First-principles data

Q: What does GW (G0W0@LDA) give for CuPt-ordered In₀.₅Al₀.₅P (R3m, #160)?
A: The computed direct gap E_g,dir is 2.061 eV.
In experiments on In0.5Al0.5P (alloy, F-43m), the smallest direct gap is 2.61 eV (film, 6e+17 carriers per cm³, p-type cladding layer in laser structure, photoreflectance).

Task: estimate the PBE+D3(BJ) result for BiI (P63/mmc).
Answer: density 6.056 g/cm^3, avg. NN distance r_NN 3.173 angstrom, cell length a 5.789 angstrom, c 6.347 angstrom and closest interatomic contact involving bismuth 3.173 angstrom

Task: estimate the PET-OMat-S (machine-learned potential) result for PdVGeSi (Pm).
Answer: modulus of rigidity (Hill average) 61.84 GPa and Young's modulus (Voigt–Reuss–Hill average) 161.2 GPa

Q: What does HSE06@PBE give for elpasolite (K₂NaAlF₆) (ε_biax = -0.75% in the (111) plane)?
A: The computed direct gap E_g,dir is 9.138 eV.